Calculated properties

| Formula | Case | Functional | Remark | net areal density of Ni atoms added per cycle at 100 °C [atoms/nm²] | net areal density of Si atoms added per cycle at 100 °C [atoms/nm²] |
|---|---|---|---|---|---|
| thermal ALD of NiSi on Ni/Si-terminated NiSi(010) (axes b < a < c) from Ni(CH2CHCH2)Cp, then SiH4, then H2 | doses: 10 Pa for 2 s then 100 Pa for 10 s then 100 Pa for 10 s, with 5 s purges | a mean-field microkinetic model on RPBE//rev-vdW-DF2 (worse than guessing on published processes) | this model missed its lab check; growth from the precursor alone may be false; the precursor already loosens a ligand as it lands; the model has no sink for the precursor's carbon, so any that stays limits growth; saturation is unsure, as dense layers rebuild the surface; self-limited growth, off the film's composition, with solid SiC favoured; not yet steady | 0.25 | 0.51 |